tetragonal Ga4ZnRh3Ca2 [P-4m2, #115] | DFT (r2SCAN) | interband ε2 (0.5 eV) 99 | interband ε2 (0.75 eV) 83 | interband ε2 (1 eV) 44 | interband ε2 (1.25 eV) 22 | interband ε2 (1.5 eV) 18 | interband ε2 (2 eV) 11
Co5Ge7 [I4mm] | DFT (r2SCAN) | electrons per atom (filled shells, Co 3d) 8.0 | band centre from the Fermi level (filled shells, Co 3d) -1.88 eV | electrons per atom (filled shells, Ge 4s) 1.4 | band centre from the Fermi level (filled shells, Ge 4s) -8.97 eV | electrons per atom (filled shells, Ge 4p) 2.7 | band centre from the Fermi level (filled shells, Ge 4p) -4.18 eV
rhombohedral Pu3ThCs2O12 [R-3, #148] | r2SCAN+U | site moments (Pu) 1.93 μB
KBO2 [R-3c] | r2SCAN shifted to the HSE06 gap | onset of direct absorption at 1 per μm 6.72 eV | computed onset above band gap 0.74 eV | onset of direct absorption at 10 per μm 8.90 eV | direct absorption at 589 nm 0.00 per μm | efficiency of an ideal solar cell 0.5 μm thick by direct absorption 0.0 %
monoclinic CoAgTe4 [C2/m, #12] | r2SCAN+rVV10 | mean Bader charge (Ag) 0.09 e | mean Bader charge (Co) 0.17 e | mean Bader charge (Te) -0.06 e
Ca2AgZn7 [P-4m2] | DFT (r2SCAN) | mean Bader basin volume (Ca) 14.6 Å³ | mean Bader basin volume (Ag) 23.0 Å³ | mean Bader basin volume (Zn) 19.5 Å³
EuDy2S4 [Pnma] | DFT (r2SCAN) | field gradient Vzz (Eu) -2.12 ×10²¹ V/m² | field gradient's asymmetry (Eu) 0.40 | quadrupole coupling size (Eu) 46.3 MHz | highest NQR line (Eu) 13.5 MHz
La3Ni7B2 [R-3m] | DFT (r2SCAN) | states at the Fermi level per eV per atom of its element (La 5d) 0.71 | states at the Fermi level per eV per atom of its element (La 4f) 0.097 | states at the Fermi level per eV per atom of its element (Ni 3d) 0.60 | states at the Fermi level per eV per atom of its element (B 2p) 0.32
monoclinic Ga7Pd4Mg3 [C2/m, #12] | DFT (r2SCAN) | mean Bader charge (Mg) 1.57 e | mean Bader charge (Pd) -1.22 e | mean Bader charge (Ga) 0.03 e
triclinic C5H16Cl2MgO9P2 [P-1, #2] | r2SCAN+rVV10 | electrons per atom (filled shells, H 1s) 0.6 | band centre from the valence band top (filled shells, H 1s) -4.65 eV | electrons per atom (filled shells, C 2p) 3.0 | band centre from the valence band top (filled shells, C 2p) -4.02 eV | electrons per atom (filled shells, P 3p) 1.3 | band centre from the valence band top (filled shells, P 3p) -5.34 eV
trigonal SnTbNaCl6 [P-31c, #163] | r2SCAN+rVV10 | electron mass (in the ab plane) 1.6 m_e | electron mass (along c) 0.90 m_e
Cs3Ac2NpTe6 [C2/m] | r2SCAN+rVV10 | mean Bader charge (Cs) 0.76 e | mean Bader charge (Ac) 1.92 e | mean Bader charge (Np) 1.71 e | mean Bader charge (Te) -1.31 e
tetragonal MnVTa2 [P4/mmm, #123] | DFT (r2SCAN) | interband ε2 (3 eV) 23 | interband ε2 (5 eV) 14
monoclinic PdRb2CsF6 [P2_1/c, #14] | DFT (r2SCAN) | net moment 0.0 μB per atom
hexagonal NbSnTe2 [P-6m2, #187] | r2SCAN+rVV10 | mean Bader basin volume (Sn) 33.8 Å³ | mean Bader basin volume (Nb) 15.8 Å³ | mean Bader basin volume (Te) 31.5 Å³
tetragonal AuNi2Mn [P4/mmm, #123] | DFT (r2SCAN) | site moments (Mn) 3.86 μB | site moments (Ni) 0.72 μB | site moments (Au) 0.12 μB